Simulation summary

Pr2ErSi2 (P4/mbm), (211) surface by r²SCAN -> vacuum work function 3.19 eV